Computed values

HSE06 hybrid DFT gives Al2CuNi2(11-20) surface (space group R3m, #160) (slab thickness = 6.7 Å) a work function Φ of 4.38 eV.

r2SCAN meta-GGA gives Zn3Sb2(100) surface (space group P-1, #2) (slab thickness = 8.4 Å) an electron affinity χ of 3.87 eV.

HSEsol predicts that Ga4Co3Mn(110) surface (space group P4/mmm, #123) (slab thickness = 5.9 Å) (remark: doubtful) has an electron spin polarization in an energy window around E_F of -11.39 %.

HSE06 hybrid DFT predicts that SnAuSc(10-10) surface (space group P63mc, #186) (slab thickness = 11.8 Å) has an average DOS within approximately ±0.2 eV of the Fermi level of 0.281 states/eV per atom.

DFT-LDA gives Ga5Al7 (space group C2/m) an average DOS within approximately ±0.4 eV of the Fermi level of 0.420 states/eV per atom.

HSE06 hybrid DFT gives gallium substituting for chromium (4-fold site) in Cr23C6 (space group Fm-3m, #225) (1 out of 23) an energy of substitution of -0.75 eV.

DFT (PBEsol) predicts that arsenic substituting for selenium (site 1 of 3) in Zn7S4Se3 (space group R3m, #160) (1 out of 9) has a theoretical widest DOS gap near the Fermi level E_F of 1.081 eV and a theoretical energy gap between occupied and unoccupied states of 0.000 eV.

HSEsol predicts that AgAuMg2Ba(100) surface (space group I4mm, #107) (slab thickness = 6.7 Å) has an average DOS within approximately ±0.2 eV of the Fermi level of 0.395 states/eV per atom.

BEEF-vdW gives Co5V3 (space group Cmmm, #65) an average DOS within approximately ±0.4 eV of the Fermi level of 1.144 states/eV per atom, an electron spin polarization in an energy window around E_F of 2.82 % and a max. atomic spin moment m_s of 0.295 μ_B.

DFT (PBEsol) gives HgN2 (space group C2/m, #12) a ΔE_f of 0.11 eV/atom.

r2SCAN+SOC predicts that lead substituting for indium (5-fold site) in In2PdIrBa (space group Cmme, #67) (1 out of 12) (remark: doubtful: it includes the strain energy of another functional's geometry) has an energy of substitution of 0.29 eV.

DFT (PBEsol) predicts that germanium substituting for aluminum (next to 1 As and 3 P) in Al5P2As2Sb (space group Cm, #8) (1 out of 15) (remark: doubtful) has a cell spin magnetic moment of 0.251 μ_B and a max. atomic spin moment m_s of 0.037 μ_B.

HISS predicts that tin substituting for aluminum (site 1 of 2) in Al3Sc9O2 (space group P-3m1, #164) (1 out of 6) has an average DOS within approximately ±0.4 eV of the Fermi level of 0.734 states/eV per atom.

r2SCAN meta-GGA gives a neutral arsenic antisite on the copper site in CuHf2As4 (space group P-4m2, #115) (28 atoms per supercell, pure elements as reference) (remark: doubtful) a formation energy of 2.72 eV.

OFR2 predicts that a neutral Ga vacancy (site 3 of 3) in Ga6PAs5 (space group P-4m2) (24-atom cell, from the pure elements) has a formation energy of 3.81 eV.

DFT (PBEsol) gives a (010)-oriented film of YBa2S3 (~13 Å thick, indexed on the ordered crystal's axes, outermost S replaced by O) an average distance from each atom to its closest neighbor of 2.627 Å, a thickness excluding van der Waals radii of 10.54 Å and a nearest-neighbour separation between a substitutional atom and the host film of 2.158 Å.

HSE06 hybrid DFT gives Fe3N2(100) surface (space group Pnma, #62) (slab thickness = 5.7 Å) (remark: doubtful) a work function Φ of 3.63 eV.

DD-r2SCANH gives chromium substituting for platinum in PtZrHfSe6 (space group Cm, #8) (doped with 16.7% chromium) (remark: doubtful: the k-mesh, or the interpolation on it, may be too coarse) a cell spin magnetic moment of 2 μ_B.

TM predicts that GaAl3Cu4Ag4Ti4 (space group P-43m, #215) has a theoretical band gap E_g of 0.00 eV.

SevenNet-0 (machine-learned potential) predicts that AlGa3Se2S2Te2 (space group P1) has an incompressibility of 19 GPa.

PBEsol+DMFT gives L12 Co3V(311) surface (slab thickness = 4.2 Å) a largest lasting magnetic moment of any d shell in the paramagnetic regime of 0.578 μ_B, a largest instantaneous d-shell moment m_inst of 1.960 μ_B and a quasiparticle mass enhancement of 1.768.

LDA+SOC predicts that Fe3As(0001) surface (space group P63/mmc, #194) (slab thickness = 6.3 Å) has a net magnetic moment μ of 1.75 μB per atom.

PBEsol+SOC gives VCoBa2O6 (space group Fm-3m, #225) (remark: doubtful: the run may have ended in a false, metastable or unconverged electronic or spin state) an average DOS within approximately ±0.4 eV of the Fermi level of 0.455 states/eV per atom, a max. atomic spin moment m_s of 2.296 μ_B and a magnitude of the largest atomic orbital magnetic moment of 0.134 μ_B.

RPA@r2SCAN predicts that Ru2Ni2W (space group C2/m, #12) has a mixing energy relative to WNi4 and WRu4 in the I4/m structure of 44.10 meV per atom.